Computed values

Calculations on a neutral O vacancy (site 2 of 4) in SnGeSi2O8 (space group C2) (24-atom cell, from the pure elements) with GGA-PBE yield an E_f of 3.27 eV.

Calculations on a neutral Fe vacancy defect in tetragonal FeTe (32-atom cell, Te-rich) with MACE-MPA-0 (machine-learned potential) (remark: doubtful: it includes the strain energy of another functional's geometry) yield an E_f of 0.27 eV.

With LDA, we obtain for a neutral Te-on-Zn antisite in Hg2ZnTeS2 (space group Cm) (30-atom cell, from the pure elements) (remark: doubtful: it includes the strain energy of another functional's geometry) an E_f of 2.75 eV.

Calculations on a neutral Ge vacancy (site 4 of 5) in Ge5Si3 (space group P1) (32-atom cell, Si-rich) with PW91 (remark: doubtful: it includes the strain energy of another functional's geometry) yield an E_f of 2.71 eV.

Calculations on a neutral Se antisite on the S site (site 5 of 7) in ordered WS1.75Se0.25 (space group Pm) (24-atom cell, from the pure elements) with PBE+D3(BJ) yield an E_f of 0.65 eV.

With PET-MAD-S 1.6 (machine-learned potential), we obtain for the neutral C self-interstitial in Sc4C3N (space group Pm-3m) (32-atom cell, from the pure elements) an E_f of -1.27 eV.

Calculations on a neutral Ga vacancy defect (next to 1 C and 3 O) in Ga2CO (space group P3m1) (36-atom cell, from the pure elements) with PET-OMAD-S (machine-learned potential) yield an E_f of 0.57 eV.

Calculations on a neutral O vacancy defect (next to 5 Mg and 1 Zn) in ordered Mg0.6Zn0.4O (space group C2/m) (30-atom cell, from the pure elements) with SevenNet-0 (machine-learned potential) yield an E_f of 6.45 eV.

With GGA-PBE, we obtain for a neutral O vacancy defect (site 4 of 6) in ordered Hf0.25Zr0.75O2 (space group Pmm2) (24-atom cell, from the pure elements) an E_f of 6.02 eV.

Calculations on a neutral Al antisite on the Ga site (6-fold site) in GaAlO3 (space group P1) (30-atom cell, from the pure elements) with PBE+D3(BJ) (remark: doubtful: it includes the strain energy of another functional's geometry) yield an E_f of -3.01 eV.

With AM05, we obtain for a neutral Zr vacancy defect (4-fold site) in HfZr2TiO8 (space group I-4) (24-atom cell, from the pure elements) (remark: doubtful: it includes the strain energy of another functional's geometry) an E_f of 15.02 eV.

With GGA-PBEsol, we obtain for a neutral Al vacancy defect in Nb2CAl MAX phase (space group P63/mmc) (32-atom cell, from the pure elements) an E_f of 3.41 eV.

Calculations on the neutral H self-interstitial in HCrO2 (space group Pm) (32-atom cell, from the pure elements) with GGA-PBEsol yield an E_f of 1.91 eV.

With GGA-PBEsol, we obtain for a neutral Te-on-Re antisite in ReSTe (space group I-4m2) (24-atom cell, from the pure elements) an E_f of 3.79 eV.

With GGA-PBE, we obtain for a neutral S vacancy defect in ordered TiSe0.5S0.5 (space group Imm2) (32-atom cell, from the pure elements) an E_f of 4.42 eV.

With GGA-PBE, we obtain for a neutral N vacancy defect (next to 4 Nb and 2 Ta) in ordered Ta0.25Nb0.75N (space group P-6m2) (24-atom cell, from the pure elements) (remark: doubtful: it includes the strain energy of another functional's geometry) an E_f of 4.36 eV.

With LDA, we obtain for a neutral Mg vacancy in MgAl2SiO6 (space group P-3m1) (40-atom cell, from the pure elements) (remark: doubtful: it includes the strain energy of another functional's geometry) an E_f of 9.81 eV.

With GGA-PBEsol, we obtain for a neutral C vacancy defect (site 2 of 3) in 6H-SiC (48-atom cell, C-rich) an E_f of 3.98 eV.

With GGA-PBEsol, we obtain for a neutral S antisite on the W site in VWS4 (space group P-6m2) (24-atom cell, from the pure elements) (remark: doubtful: it includes the strain energy of another functional's geometry) an E_f of 5.80 eV.

With MACE-MPA-0 (machine-learned potential), we obtain for a neutral B interstitial in NaIn2 (space group P6/mmm) (36-atom cell, Na-rich) an E_f of 2.23 eV.

Calculations on a neutral Pt vacancy defect (next to 1 S and 5 Se) in SnPt3SSe7 (space group Pm) (24-atom cell, from the pure elements) with PBE+D3(BJ) yield an E_f of 2.97 eV.

Calculations on a neutral Ba vacancy in BaEuSi4 (space group P-3m1) (24-atom cell, from the pure elements) with GGA-PBE yield an E_f of 2.48 eV.

With GGA-PBEsol, we obtain for a neutral N vacancy defect in ordered Sc0.5In0.5N (space group R-3m) (under +2% of biaxial strain in the (0001) plane ({111} on the underlying cubic axes), 28-atom cell, from the pure elements) (remark: doubtful: it includes the strain energy of another functional's geometry) an E_f of 2.70 eV.

With PBEsol+D3(BJ), we obtain for a neutral Zn vacancy defect (site 1 of 4) in ordered ZnS0.75Se0.25 (space group P3m1) (32-atom cell, from the pure elements) (remark: doubtful: it includes the strain energy of another functional's geometry) an E_f of 3.65 eV.